Calculated properties

[LDA] NaTlO2 in R-3m: hole conductivity effective mass (directional harmonic mean) = 1.057 m_0
[SCAN] rhombohedral NaPCO in No. 160: hole conductivity effective mass (directional harmonic mean) = 1.207 m_0
[PBE+D3(BJ)] rhombohedral ordered Li2Se0.5S0.5 in No. 166, superlattice with 1/1 periodicity: hole conductivity effective mass (directional harmonic mean) = 0.626 m_0
[r²SCAN] cubic Cs4ClF3 in No. 221: hole conductivity effective mass (directional harmonic mean) = 1.617 m_0
[r2SCAN+D3(BJ)] cubic LiAg3Cl4 in No. 221: hole conductivity effective mass (directional harmonic mean) = 0.755 m_0, AgCl–LiCl mixing energy (Fm-3m endmembers as reference) = 27.17 meV/atom
[PBEsol] tetragonal CuAgAl2S4 in No. 82: hole conductivity effective mass (directional harmonic mean) = 0.753 m_0, shear modulus (VRH average) = 27.72 GPa, VRH Young's modulus = 74.80 GPa, maximum zone-centre vibrational frequency of the computational cell = 446.8 1/cm, CuAlS2–AgAlS2 mixing energy (I-42d endmembers as reference) = 10.36 meV/atom, isotropic Poisson ratio (VRH) = 0.349
[LDA] α-quartz silicon(IV) oxide in No. 152, (0001)-plane biaxial strain: +2% (remark: doubtful): hole conductivity effective mass (directional harmonic mean) = 3.506 m_0
[LDA] AlN (aluminium nitride), (0001)-plane biaxial strain: +1%: hole conductivity effective mass (directional harmonic mean) = 0.666 m_0, strain-induced change in total energy = 2.889 meV/atom, average in-plane normal stress (+ tensile, − compressive) = 4.497 GPa